Simulation summary

At the DFT (PBE) level, a sheet of Sn2TeSSe2 (+1.5% biaxial strain in its plane) shows an E$_{strained}$ − E$_{unstrained}$ of 3.986 meV/atom and an avg. in-plane σ$_{2D}$ (tension > 0) of 1.029 N/m.

According to r²SCAN+D3(BJ), InGaPAs (P3m1, trigonal) (+3% biaxial strain in the (0001) plane) has an E$_{strained}$ − E$_{unstrained}$ of 19.46 meV/atom and a mean in-plane normal stress in the tension-positive convention of 4.189 GPa.

At the CHGNet 0.3.0 (machine-learned potential) level, MnZnOTe (P3m1, trigonal) (+1% biaxial strain in the (0001) plane) shows an E$_{strained}$ − E$_{unstrained}$ of 1.191 meV/atom and a mean in-plane normal stress in the tension-positive convention of 0.874 GPa.

According to GFN1-xTB (tight binding), Ga$_{2}$Al$_{2}$PAs$_{3}$ (Cm, monoclinic) (+2% uniaxial strain along [100], other dimensions held) has an E$_{strained}$ − E$_{unstrained}$ of 3.161 meV/atom and a uniaxial stress (+ tensile, − compressive) of 2.182 GPa.

At the PET-OMat-S (machine-learned potential) level, nickeline (NiAs) (+2% biaxial strain in the (10-10) plane, other dimensions held) shows an E$_{strained}$ − E$_{unstrained}$ of 9.455 meV/atom and a mean in-plane normal stress in the tension-positive convention of 4.957 GPa.

At the PET-OMAD-S (machine-learned potential) level, CdZnSSe (P3m1, trigonal) (+2.4% uniaxial strain along [0001]) shows an E$_{strained}$ − E$_{unstrained}$ of 3.770 meV/atom and a uniaxial stress (+ tensile, − compressive) of 2.194 GPa.

At the PET-MAD-S 1.6 (machine-learned potential) level, Cr$_{2}$Tl (I4/mmm, tetragonal) (-3% biaxial strain in the (001) plane) shows an E$_{strained}$ − E$_{unstrained}$ of 15.67 meV/atom and a mean in-plane normal stress in the tension-positive convention of -5.552 GPa.

According to rVV10, InAlP$_{2}$ (P$\bar{4}$m2, tetragonal) (+1% biaxial strain in the (001) plane) has an E$_{strained}$ − E$_{unstrained}$ of 1.473 meV/atom and a mean in-plane normal stress in the tension-positive convention of 0.990 GPa.